| Crystal | Symmetry | Case | Method | Result |
|---|---|---|---|---|
| PdNi (11-20) | P3m1 | 7.9 Å thick film | HSE | vacuum work function 4.36 eV |
| Ti2Ru3Ni2Al3 | C2/m | (100) surface, 11.9 Å film | GGA-PBEsol | vacuum work function 3.82 eV |
| Sn2Ge7C3 | Cm | neutral Ge vacancy (site 2 of 7), 48-atom cell | BEEF-vdW | DOS within ~0.4 eV of E<sub>F</sub> 0.156 states/eV per atom |
| TiSn<sub>4</sub>Se<sub>10</sub> | P-3m1 | - | optPBE-vdW | B<sub>0</sub> 27 GPa |